First-principles data

When the gas-phase dissociative electron attachment e⁻ + MnCl(CO)5 → Mn(CO)5 + Cl⁻ is calculated with PBE0-D3(BJ)//ωB97X-D3(BJ) (remark: not checked against measurements), the 0 K thermochemical threshold energy is -0.46 eV.
When the gas-phase reaction e + SiH<sub>3</sub>(OH) → SiH<sub>2</sub>(OH) + H⁺ + 2e is calculated with ωB97M-V//ωB97X-D3(BJ) (remark: not checked against measurements), the 0 K thermochemical threshold energy is 17.40 eV.
We ran ωB97M-V//ωB97X-D3(BJ) on the gas-phase dissociative electron attachment e⁻ + CaMe2 → CaMe⁻ + CH3 (remark: not checked against measurements) and found that its 0 K thermochemical threshold energy is 1.37 eV.
We ran PBE0-D3(BJ)//ωB97X-D3(BJ) on the gas-phase dissociative ionization e⁻ + AsCl2(NHtBu) → AsCl2⁺ + NHtBu + 2 e⁻ (remark: not checked against measurements) and found that its 0 K thermochemical threshold energy is 11.40 eV.
When the gas-phase dissociative ionization e⁻ + ScH(NHMe)2 → Sc(NHMe)2⁺ + H + 2 e⁻ is calculated with ωB97M-V//ωB97X-D3(BJ) (remark: not checked against measurements), the 0 K thermochemical threshold energy is 8.69 eV.
When the ZnBr<sub>2</sub>-loss channel in gas-phase electron ionization of (ZnBr<sub>2</sub>)2 yielding ZnBr<sub>2</sub>⁺ and 2 electrons is calculated with PBE0-D3(BJ)//ωB97X-D3(BJ) (remark: not checked against measurements), the 0 K thermochemical threshold energy is 11.45 eV.
We ran r2SCAN-D4//ωB97X-D3(BJ) on the gas-phase dissociative ionization e⁻ + ZnClI → ZnCl + I⁺ + 2 e⁻ (remark: not checked against measurements) and found that its 0 K thermochemical threshold energy is 13.62 eV.
When the gas-phase dissociative ionization e⁻ + TiCp2Cl2 → TiCpCl2⁺ + Cp + 2 e⁻ is calculated with PBE0-D3(BJ)//ωB97X-D3(BJ) (remark: not checked against measurements), the 0 K thermochemical threshold energy is 9.97 eV.
We ran ωB97M-V//ωB97X-D3(BJ) on the gas-phase ion-pair formation e⁻ + SnFI3 → SnFI2⁺ + I⁻ + e⁻ (remark: not checked against measurements) and found that its 0 K thermochemical threshold energy is 7.54 eV.
When the gas-phase dissociative electron attachment e⁻ + GaCl2(NEt2) → GaCl2⁻ + NEt2 is calculated with r2SCAN-D4//ωB97X-D3(BJ) (remark: not checked against measurements), the 0 K thermochemical threshold energy is -0.07 eV.
When the gas-phase dissociative electron attachment e⁻ + SbCl5 → SbCl4 + Cl⁻ is calculated with CCSD(T)//ωB97X-D3(BJ) (remark: not checked against measurements), the 0 K thermochemical threshold energy is -0.99 eV.
When the gas-phase dissociative ionization e⁻ + 1,3,5-C6H3F3 → C6H3F2⁺ (SMILES Fc1c[c]cc(F)c1) + F + 2 e⁻ (parent molecule: 1,3,5-trifluorobenzene) is calculated with PBE0-D3(BJ)//ωB97X-D3(BJ), the 0 K thermochemical threshold energy is 14.31 eV.
We ran ωB97M-V//ωB97X-D3(BJ) on the gas-phase dissociative electron attachment e⁻ + MoCp2(OH)2 → MoCp2(OH)⁻ + OH (remark: not checked against measurements) and found that its 0 K thermochemical threshold energy is 2.20 eV.
When the gas-phase dissociative ionization e⁻ + SbCl2(NHMe) → SbCl2 + NHMe⁺ (rearranged) + 2 e⁻ is calculated with ωB97M-V//ωB97X-D3(BJ) (remark: not checked against measurements), the 0 K thermochemical threshold energy is 8.56 eV.
We ran PBE0-D3(BJ)//ωB97X-D3(BJ) on the gas-phase dissociative ionization e⁻ + MoCpCl(CO)2 → MoCpCl(CO) + CO⁺ + 2 e⁻ (remark: not checked against measurements; a ground state's spin is unsure) and found that its 0 K thermochemical threshold energy is 15.60 eV.
When the SiFCl + Br⁻ channel of DEA to gaseous SiFClBr is calculated with PBE0-D3(BJ)//ωB97X-D3(BJ) (remark: not checked against measurements), the 0 K thermochemical threshold energy is -1.02 eV.
We ran CCSD(T)//ωB97X-D3(BJ) on dissociative ionization of gas-phase NH<sub>2</sub>F by electron impact to give NHF⁺ + H + 2e⁻ (remark: not checked against measurements; a ground state's spin is unsure; spin-contaminated) and found that its 0 K thermochemical threshold energy is 15.54 eV.
We ran ωB97M-V//ωB97X-D3(BJ) on the gas-phase ion-pair formation e⁻ + Si(NEtMe)(OMe)3 → Si(NEtMe)(OMe)2⁺ + OCH3⁻ + e⁻ (remark: not checked against measurements) and found that its 0 K thermochemical threshold energy is 9.28 eV.
We ran r2SCAN-D4//ωB97X-D3(BJ) on the InCl(OH<sub>2</sub>) + Cl⁻ channel of DEA to gaseous InCl<sub>2</sub>(OH<sub>2</sub>) (remark: not checked against measurements) and found that its 0 K thermochemical threshold energy is -1.26 eV.
We ran ωB97M-V//ωB97X-D3(BJ) on the RuO<sub>3</sub> + O⁻ channel of DEA to gaseous RuO<sub>4</sub> (remark: not checked against measurements; unsure, as CCSD(T) disagrees) and found that its 0 K thermochemical threshold energy is 1.79 eV.
When the gas-phase reaction e + IrOBr → IrBr + O⁺ + 2e is calculated with ωB97M-V//ωB97X-D3(BJ) (remark: not checked against measurements), the 0 K thermochemical threshold energy is 18.59 eV.
When the reaction Fe(CO)<sub>2</sub>(NO)<sub>2</sub>(g) + e⁻ → Fe(CO)<sub>2</sub>(NO)⁻(g) + NO(g) is calculated with r2SCAN-D4//ωB97X-D3(BJ) (remark: not checked against measurements; a ground state's spin is unsure), the 0 K thermochemical threshold energy is 0.54 eV.
We ran CCSD(T)//ωB97X-D3(BJ) on the gas-phase reaction e + TaHF<sub>3</sub> → TaHF<sub>2</sub> + F⁺ + 2e (remark: not checked against measurements; a ground state's spin is unsure) and found that its 0 K thermochemical threshold energy is 23.30 eV.
We ran PBE0-D3(BJ)//ωB97X-D3(BJ) on the dipolar dissociation (DD) channel e⁻ + BOF → O⁻ + [BF]⁺ + e⁻ (gas phase) (remark: not checked against measurements) and found that its 0 K thermochemical threshold energy is 16.93 eV.
When the gas-phase dissociative ionization e⁻ + Co(NH2)(chd) → Co(chd) + NH2⁺ + 2 e⁻ (chd: 1,3-cyclohexadiene) is calculated with B2GP-PLYP-D3(BJ)//ωB97X-D3(BJ) (remark: not checked against measurements; a ground state's spin is unsure; spin-contaminated), the 0 K thermochemical threshold energy is 14.60 eV.
We ran ωB97M-V//ωB97X-D3(BJ) on the gas-phase reaction e + CClBrI<sub>2</sub> → CBrI<sub>2</sub> + Cl⁺ + 2e and found that its 0 K thermochemical threshold energy is 15.87 eV.
We ran ωB97M-V//ωB97X-D3(BJ) on the gas-phase dissociative ionization e⁻ + RuCpEt → RuCp + C2H5⁺ + 2 e⁻ (remark: not checked against measurements) and found that its 0 K thermochemical threshold energy is 11.04 eV.
When the gas-phase dissociative electron attachment e⁻ + TiCl3(OtBu) → TiCl2(OtBu)⁻ + Cl is calculated with r2SCAN-D4//ωB97X-D3(BJ) (remark: not checked against measurements), the 0 K thermochemical threshold energy is 3.20 eV.
We ran CCSD(T)//ωB97X-D3(BJ) on the gas-phase dissociative electron attachment e⁻ + AlMeBr → AlMe + Br⁻ (remark: not checked against measurements) and found that its 0 K thermochemical threshold energy is -0.40 eV.
When the gas-phase dissociative ionization e⁻ + SnPhCl3 → SnCl3 + Ph⁺ + 2 e⁻ is calculated with ωB97M-V//ωB97X-D3(BJ) (remark: not checked against measurements), the 0 K thermochemical threshold energy is 11.37 eV.
When the gas-phase dissociative ionization e⁻ + ZnMe(OEt) → ZnMe⁺ + OEt + 2 e⁻ is calculated with r2SCAN-D4//ωB97X-D3(BJ) (remark: not checked against measurements; a structure keeps a stray imaginary mode), the 0 K thermochemical threshold energy is 10.97 eV.
When the appearance of Ag⁺ from gas-phase AgH under electron impact (co-products: H + 2 e⁻) is calculated with ωB97M-V//ωB97X-D3(BJ) (remark: not checked against measurements), the 0 K thermochemical threshold energy is 9.64 eV.